clean W(100), one impact of a neutral 8 eV He atom, incident along the normal, on a line that passes 1.81 Å from W at the top and 1.89 Å from W at the top, slab at 0 K, at the moment of the greatest force on the projectile by RPBE on r²SCAN geometries (remark: not checked against measurements; one trajectory, not a mean) => P.E. w.r.t. the resting slab and a non-interacting projectile 7.86 eV
gaseous BF2I, name: difluoroiodoborane by binary-encounter-Bethe (BEB) theory on Hartree-Fock orbitals with an ωB97M-V threshold (remark: not checked against measurements) => electron-impact ionisation rate coefficient for Maxwellian electrons at kT = 2 eV 2.3e-16 m³/s, electron-impact ionisation rate coefficient for Maxwellian electrons at kT = 3 eV 1.8e-15 m³/s, electron-impact ionisation rate coefficient for Maxwellian electrons at kT = 5 eV 1.1e-14 m³/s, electron-impact ionisation rate coefficient for Maxwellian electrons at kT = 10 eV 5.6e-14 m³/s
the reaction Ir(acac)3* → Ir(CH3C(O)CC(CH3)O)(acac)2* + H* on Ir(111) precovered with 23.6 B per nm², 1.61 nm² cell, acac: acetylacetonate by optB88-vdW//rev-vdW-DF2 (remark: the same calculation in rev-vdW-DF2 missed its lab check on clean surfaces' barriers; the search may have missed a lower arrangement of the layer; the clean surface's cell may differ in width) => ΔE_TS relative to the clean surface (gas-phase reference for both) 1.44 eV
amorphous indium gallium zinc oxide with an atomic ratio of In:Ga:Zn = 2:1:1, Ga atom (bonded to 4 O; 3.88 Å from the defect) at an O vacancy holding one H (charge -1; as H on metal; the missing O was bonded to 3 In and 1 Ga; nearest metals In at 1.8 Å, In at 2.4 Å, Ga at 2.6 Å, In at 3.5 Å and In at 3.6 Å) by DFT-r2SCAN (remark: not checked against measurements; a learned potential made the glass; it may ionize in a larger cell; metals trap two of the electrons, and in HSE06 such forms are almost never as stable as charge +1; includes a lasting rearrangement of the glass; without the cell's charged background, about 0.2 eV higher per unit of positive charge; with the core hole its sign may differ) => Ga 1s XPS binding energy shift (initial-state approximation) referenced to the mean of all Ga sites in the defect-free film 0.23 eV, initial-state gallium 1s core-electron binding energy minus that of the same atom without the defect 0.04 eV
low-density a-InGaZnO₄ model with ρ = 5.24 g·cm⁻³, O atom (bonded to 1 In, 1 Ga and 1 Zn; 3.54 Å from the defect) at interstitial H (charge +1; as a hydroxyl; nearest metals Zn at 2.5 Å, In at 2.7 Å, Ga at 3.2 Å, Ga at 3.4 Å and Zn at 3.5 Å) by LAK on r²SCAN geometries (remark: such values missed their lab check; a learned potential made the glass) => C_Q(¹⁷O) 3.72 MHz
gaseous MoCp(CO), name: carbonyl(cyclopentadienyl)molybdenum by ωB97X-D3(BJ) (remark: a ground state's spin is unsure) => shortest center-to-ligand Mo-C distance 1.936 Å, longest centre–ligand distance r_max(Mo–C) 2.343 Å, C–Mo–Cp bond angle 120 deg
germanium, C in an interstitial position (Cᵢ), spin state with total moment 0 μB for defect charge 0 and 1 μB for defect charge -1 by HISS (remark: the spin is unsure; a lower electronic state was found; one vibration describes it poorly; such values missed their lab check) => Huang–Rhys factor S for relaxation in charge state 0 from the geometry of charge state -1 66, effective harmonic phonon energy of the q = 0 potential energy curve in the 0/-1 configuration coordinate diagram 16 meV, Huang–Rhys factor S for relaxation in charge state -1 from the geometry of charge state 0 9.4, effective harmonic phonon energy of the q = -1 potential energy curve in the 0/-1 configuration coordinate diagram 23 meV
Ru(101̄1) with adsorbed BH₃ by detailed balance with unit sticking on optB88-vdW//rev-vdW-DF2 (remark: the same calculation in rev-vdW-DF2 missed its lab check on binding energies) => log10 of the desorption rate constant in s⁻¹ at 200 °C -12.9, log10 of the desorption rate constant in s⁻¹ at 300 °C -7.8, log10 of the desorption rate constant in s⁻¹ at 400 °C -4.2
P substituting for one Mo atom at a depth of 4.6 Å in Si-terminated hexagonal MoSi₂(101̄1) by r²SCAN+rVV10 on rescaled rev-vdW-DF2 geometries (remark: the same calculation in rev-vdW-DF2 missed its lab check on pure metals) => P-on-Mo defect formation energy E_f (chemical potentials: gas-phase PH₃ − 3/2 H₂ for P, elemental solid for Mo) 4.56 eV
diffusion of the pair of substitutional As and a vacancy on Si sites along the Σ7 (321)[-111] symmetric tilt grain boundary in diamond-cubic Si, charge 0 by DFT-PBEsol (remark: not checked against measurements) => activation energy for migration along [1̄11] 2.28 eV, activation energy for migration along [14̄5] 2.28 eV, lowest-direction migration energy relative to bulk 1.32 eV, migration barrier in the easiest direction minus the bulk's, plus the segregation energy -0.81 eV
single Sb atom on S-deficient freestanding monolayer 1T-PtS₂, with a closest pair of S atoms removed from the top and bottom surfaces by r²SCAN+rVV10 (remark: not checked against measurements; the empty opening is metastable; leaving the opening costs more) => through-sheet diffusion barrier from where the atom lands 1.74 eV
alpha-AlF₃(112̄0), reaction Al* + F* + HCl(g) → AlCl* + HF(g) at a top Al atom (originally bonded to 5 F), A = 1.39 nm² per surface cell by ωB97M-V//r²SCAN+rVV10 (remark: not checked against measurements) => reaction energy of ligand uptake 0.24 eV
aqueous cleavage of the Si-Si bond of SiH(OH)-SiH2 in the ring SiH(OH)(SiH2)3 (a cluster model of amorphous silicon) by OH⁻, 3 added explicit waters, c(etchant) = 1 mol/L, along the associative path by ωB97M-V/C-PCM//B3LYP-D4 (remark: this method missed its lab check) => activation free energy at 25 °C (largest rise from the reactants or any earlier minimum) 45.9 kJ mol⁻¹, log10 of the per-bond transition state theory rate in s⁻¹ at 25 °C in 1 M etchant 4.8
[Co(H₂O)₆]3+ + C₅H₇O₂- = [Co(C₅H₇O₂)(H₂O)₄]2+ + 2 H₂O (aqueous), ligand, in any protonation state: acetylacetonate by ωB97M-V/SMD//B3LYP-D4 with 12 explicit outer waters (remark: this method missed its lab check; the method's mean absolute error on like measurements is 1.8 log units; a ligand is largely a radical, so the oxidation state is only formal) => log10 of the association constant at 25 °C 15.4, Δ_rG° at 25 °C -87.7 kJ mol⁻¹
Cl⁻ + ZrFCl₂⁺ ion-pair channel of gas-phase ZrFCl₃ under electron impact by r²SCAN-D4//ωB97X-D3(BJ) (remark: not checked against measurements) => thermodynamic threshold (T = 0 K) 9.24 eV
monoclinic (P21/c) HfO₂ supercell with 12.5 Al atoms per 100 cation sites and 3.12 compensating vacancies per 100 O sites, with the dopants filling consecutive cation planes stacked along [001] of the polar phase, relaxed lattice, Hf₂₈Al₄O₆₂ simulation cell by DFT-PBEsol (remark: not checked against measurements) => total energy difference with respect to the polar Pca2_1 polymorph -38.2 meV per formula unit